Simulation summary

Calculations on the (11-20) surface of La2CoSi (No. 160) (film 6.1 angstroms in thickness) with r²SCAN yield a mean distance to the nearest neighbour of 2.536 Å, a distance between the film's outermost nuclei of 4.292 Å and a shortest distance between two atoms of 2.210 Å.

Calculations on the (1 0 1) surface of YMn2Ga4 (No. 139) (film 4.0 angstroms in thickness) with GGA-PBEsol yield a calculated band gap of 0.00 eV.